Computed values

Within r2SCAN, a (103)-oriented surface of Ta2CoB2 [Immm, orthorhombic] is found to have a work function of 4.14 eV.
Within r2SCAN, the (001) surface of SmCoSi2 [Cmcm] (no spin) is found to have a work function of 4.00 eV.
A (121)-oriented surface of thallium nickelate [Pnma, orthorhombic] was studied in r2SCAN, where its work function equals 6.04 eV.
Within r2SCAN, the (100) surface of Mg3Co2 [P4132] is found to have a work function of 3.65 eV.
A (001)-oriented surface of Pt2MoO7 [P-1, triclinic] was studied in r2SCAN, where its work function equals 6.99 eV.
A (30-31)-oriented surface of HfTi2 [P6/mmm, hexagonal] was studied in r2SCAN, where its work function equals 3.27 eV.
Within r2SCAN, a (111)-oriented surface of Fe3PtN [Pm-3m, cubic] is found to have a work function of 5.30 eV.
The (01-12) surface of Hf2TaC2N [P-3m1] was studied in r2SCAN, where its work function equals 2.84 eV.